DFT results

Task: estimate the r2SCAN+rVV10 result for the (10-11) surface of Rh3InBi2 (space group P6/mmm).
Answer: surface energy σ 1.2 J/m2

Task: estimate the r2SCANh result for Ge3Hf4O16Rb4 (space group Pba2, #32).
Answer: calculated E_g^dir 4.92 eV, ρ_calc 4.62 g/cc and energy above the convex hull of competing phases 31 meV atom⁻¹